According to RPBE on rescaled r2SCAN geometries, an extra F atom in amorphous W2C (in one cell, at the highest saddle of the easiest endless path, with nearby atoms W 1.98, W 2.07, W 2.11 Å away, without zero-point energy) (remark: not checked against measurements; the glass itself settled at a site, which makes this unsure; a most stable site has a host atom moved to another place, and a lower one may have been missed; the search's rougher settings may have chosen the wrong site or path; the chain of hops may not join up in DFT; for H in metallic glasses such barriers are mostly above the measured ones; a learned potential made the glass) has an activation barrier for diffusion of 3.02 eV.
At the r2SCAN meta-GGA level, a Zn atom (bonded to 4 O; 3.27 Å from the defect) at an O vacancy holding two H (charge +2; as one H on metal and a hydroxyl; the missing O was bonded to 4 Zn; nearest metals Zn at 1.9 Å, Zn at 1.9 Å, Zn at 2.1 Å, Zn at 3.2 Å and Zn at 3.4 Å) in indium zinc oxide (amorphous, 1 In per 3 Zn) (remark: such values missed their lab check; a learned potential made the glass; the sign means little, as η is near 1) shows a ⁶⁷Zn quadrupolar coupling constant C_Q of 12.5 MHz and a η_Q of 0.97.
According to GGA-PBEsol, perovskite BaTiO3 with 4 Ca for Ba and 4 Hf for Ti in 8 formula units (one quasi-random cell, stress-free, space group P1, pseudocubic axes a ≤ b ≤ c) (remark: not checked against measurements) has a unit cell parameter a of 3.969 Å, a length of lattice vector b of 3.993 Å, a unit cell parameter c of 4.054 Å and a volume per f.u. of 64.24 Å3.
At the ωB97M-V//r2SCAN+rVV10 with a CCSD(T) cluster correction level, the reaction S-H* + InMe3 → S-InMe2* + CH4 (first ligand exchange) on Ge(100)-(2×1), with one SH and one H on each dimer, and every SH on the same side of the row (1.28 nm² cell) (remark: r2SCAN+rVV10 missed its lab check on barriers) shows a barrier height referenced to the adsorbed state of 0.82 eV, an E_TS − E(separated reactants) of 0.06 eV, a reverse reaction barrier relative to the adsorbed product state of 2.36 eV and an overall kinetic barrier for reaction and desorption (largest cumulative climb between any state and a later one) of 0.82 eV.
At the RPBE//rev-vdW-DF2 level, the elementary step Al(CH₃)₂* + NiCl₂* → Al(CH₃)₂Cl* + NiCl* on Al-terminated NiAl(100) (remark: this method puts whole depositions too far uphill) shows a reaction energy with each species adsorbed separately of 0.06 eV.
According to r2SCAN+rVV10, the band of the Si-N stretch of NH2 bonded to Si (mixed with the motion of the slab's own bonds; one mode per cell) at the reacting site before the step N-H* + SiHCl3 → N-SiHCl2* + HCl on β-Si₃N₄(0001) with 6.0 NH₂/nm² and 6.0 NH/nm² (cell area 1.5 nm²) (remark: not checked against measurements) has an I_IR per cell (E ⊥ surface) of 21 km/mol.
At the r2SCAN meta-GGA level, the cadmium interstitial (Cdᵢ) in hexagonal NbSi₂ [P6₂22, no. 180] (remark: not checked against measurements; it pushes an atom of Si off its site) shows a dissolution energy of Cd, referenced to bulk Cd of 5.30 eV.
At the rev-vdW-DF2 level, the band of the scissor of CH2 bonded to C and N (mixed with the antisymmetric deformation of CH3 bonded to C; 2 modes per cell) at the reacting site after the step N-H* + Hf(NEtMe)4 → N-Hf(NEtMe)3* + HNEtMe on Si(100)-(2×1):H,NH₂ (one of each per dimer, NH₂ at the same end of every dimer in a row) (cell area 1.2 nm²) (remark: not checked against measurements; the product may have lower forms) shows an I_IR per cell (E ⊥ surface) of 2.9 km/mol.